r2SCAN predicts that a Si–Sb defect pair (Si(Ge)–Sb(Ge)) in diamond-cubic germanium (C3v-symmetric defect of charge +1, computed at the measured unit-cell dimensions) has a mean Si–Ge distance over 3 neighbors of the defect Si atom in a 64-site cell with one k-point of 2.399 Å and a total spin moment m_spin of 0 Bohr magnetons.